Sc2MgZnAl2O8 (Imm2, #44) by rigid-ion Morse (force field) => volume 10.7 Å³/atom
Cd5SeTe4 (R3m, #160), As atom occupying a Te lattice site (As_Te) (site 1 of 4), 1 out of 16 by PET-OMat-S (machine-learned potential) => substitution energy 1.11 eV